r²SCAN+rVV10 run on C6H12N2O6P2Zn2 [P21/c] (remark: elastically unstable) finished: elastic constant (C46) = 19.0 GPa
r²SCAN+rVV10 run on TeO3 [C2/m] finished: elastic constant (C46) = -3.5 GPa
DFT-r2SCAN run on NbTiBiO6 [P-31c] finished: elastic constant (C11) = 299 GPa, elastic constant (C12) = 137 GPa, elastic constant (C13) = 100 GPa, elastic constant (C33) = 173 GPa, elastic constant (C44) = 73.6 GPa, elastic constant (C15) = 24.7 GPa
DFT-r2SCAN run on RuTi2Sr3O9 [P-3m1] finished: elastic constant (C11) = 331 GPa, elastic constant (C12) = 120 GPa, elastic constant (C13) = 124 GPa, elastic constant (C33) = 327 GPa, elastic constant (C44) = 114 GPa, elastic constant (C14) = -10.7 GPa